In2Ga2AsP3 (No. 42)
functional: PET-OMAD-S (machine-learned potential)
mixing enthalpy with respect to P-4m2 InGaP2 and P-4m2 InGaAs2: 1.983 meV per atom